Computed values

1. gallium niobate (I-4, No. 82), +2% uniaxial strain along [110]: DFT-LDA energy relative to the unstrained structure 0.927 meV atom⁻¹, stress along the uniaxial loading direction (positive for tension) 0.637 GPa
2. PbSn (R-3m): DFT-LDA electronic density of states near the Fermi level (within about 0.2 eV) 0.127 states/eV per atom
3. Sr2Ag2SiGe (P4mm, No. 99): hybrid DFT (HSE06) electronic density of states near the Fermi level (within about 0.2 eV) 0.516 states/eV per atom
4. CdZn2STe2 (I-4m2), -1.5% uniaxial strain along [001]: DFT (r2SCAN) theoretical lowest direct band-gap energy E_dir 1.353 eV
5. Mg5In (P-62m, No. 189): optB86b-vdW electronic density of states near the Fermi level (within about 0.2 eV) 0.468 states/eV per atom
6. Ag2CoSiO4 (I-42m, No. 121): N12 electronic density of states near the Fermi level (within about 0.2 eV) 0.102 states/eV per atom, spin polarisation near the Fermi level -88.44 %, maximum local spin moment 2.472 Bohr magnetons
7. BeMgSi2P4 (I-4): DFT (PBEsol) m_h* (harmonic average over directions) 0.369 m₀, Hill-averaged shear modulus G_H 45.98 GPa, E_Hill 117.1 GPa, C11 129.0 GPa, C12 60.92 GPa
8. iron monoaluminide (Cmcm, No. 63): hybrid DFT (HSE06) net spin moment 1.21 Bohr magnetons per atom
9. Cd3Zn5S8 (P3m1, No. 156): PET-OMat-S (machine-learned potential) V/N 22.3 A^3/atom
10. Mo2NiAl3 (R-3m, No. 166): hybrid DFT (HSE06) V/N 13.6 A^3/atom
11. GeSi3 (R3m, No. 160), -0.8% biaxial strain in the (0001) plane: DFT-LDA V/N 20.3 A^3/atom
12. Y4Au3Cd (P4/mmm, No. 123): vdW-DF2 V/N 25.1 A^3/atom